DD-RSH-CAM with spin-orbit coupling run on CdBr [P-3m1] finished: calculated energy gap = 2.93 eV
GW (G0W0@r2SCAN) run on SrPb(BO3)2 [R-3], start: r²SCAN finished: calculated energy gap = 4.38 eV